Calculated properties

α-cristobalite SiO2(101) slab bearing 4.9 single silanols (≡Si-OH) per square nanometer of surface, band of the Si-O stretch of OH bonded to Si (mixed with the bend of OH bonded to Si; motion of the slab's own bonds; 10 modes per cell) at the reacting site before the step O-H* + RuCpEt(CO)2 → O-Ru(C5H5)(CO)2* + C2H6, A_cell = 1.6 nm² by r2SCAN+rVV10 (remark: such values missed their lab check in r2SCAN+rVV10) -> harmonic frequency ω of the band's lowest-frequency mode 888 cm^-1, maximum harmonic wavenumber among the band's modes 957 cm^-1, band position in the harmonic approximation with the electric vector perpendicular to the surface 935 cm^-1, harmonic frequency for in-plane polarization 912 cm^-1